Calculated properties

## AuAgS (Pnma)
AM05 results
energy of formation: 0.12 eV/atom

## WSeO6 (P4mm)
r²SCAN results
remark: doubtful: it includes the strain energy of another functional's geometry
energy of formation: -1.15 eV/atom

## NiCoIrNb (Pmmm)
PET-OMat-S (machine-learned potential) results
energy of formation: -0.34 eV/atom

## SnHfPb2O6 (P4/mmm)
PBEsol results
energy of formation: -1.99 eV/atom

## RbCuGaN2 (P-4m2)
PBE results
energy of formation: 0.29 eV/atom

## Cr2IrO6 (P4_2/mnm)
PBE+U results
energy of formation: -1.83 eV/atom

## MoHfC2 (R-3m)
RPBE results
remark: doubtful: it includes the strain energy of another functional's geometry
energy of formation: -0.47 eV/atom

## Zr2PbBaO6 (Cm)
r²SCAN results
energy of formation: -3.20 eV/atom

## Fe3Pr2B4C2 (C2/c)
PBE results
energy of formation: -0.10 eV/atom

## AlB2N3 (Fmm2)
rVV10 results
energy of formation: -1.12 eV/atom

## AgW3S3 (P6_3/m)
PBEsol results
remark: doubtful: it includes the strain energy of another functional's geometry
energy of formation: -0.27 eV/atom

## CuPtCo (I4mm)
PBE results
energy of formation: 0.00 eV/atom

## Nb2S5 (I4/mmm)
LDA results
energy of formation: -0.56 eV/atom

## TaNb3O8 (Cmmm)
SevenNet-0 (machine-learned potential) results
energy of formation: -2.51 eV/atom

## Cr2Ca2O5 (Pbam)
PBEsol results
remark: not the ground state
energy of formation: -2.37 eV/atom

## ordered Ta0.2Nb0.8 (Fmmm)
PET-OMat-S (machine-learned potential) results
energy of formation: 0.00 eV/atom

## GeSe (P6_3mc)
MACE-MPA-0 (machine-learned potential) results
remark: doubtful: it includes the strain energy of another functional's geometry
energy of formation: -0.10 eV/atom
experimental value: GeSe (Pnma): formation enthalpy -50.3 kJ/mol (298.15 K)

## Al2Ga2AsN3 (Fmm2)
PET-OMat-S (machine-learned potential) results
energy of formation: -0.59 eV/atom

## Sc4CdSnC2 (P-6m2)
SevenNet-l3i5 (machine-learned potential) results
energy of formation: -0.58 eV/atom

## SrCaSn2O6 (P4/mmm)
PBE results
energy of formation: -2.12 eV/atom

## ErS (Fm-3m)
PET-OMat-S (machine-learned potential) results
remark: not the ground state
energy of formation: -1.96 eV/atom

## MnNd2O4 (I4/mmm)
PBE results
energy of formation: -2.72 eV/atom

## TiLaO2S (P4/mmm)
RPBE results
remark: doubtful: it includes the strain energy of another functional's geometry
energy of formation: -2.38 eV/atom

## GeSb2Se2Te2 (Imm2)
PET-OMAD-S (machine-learned potential) results
energy of formation: -0.08 eV/atom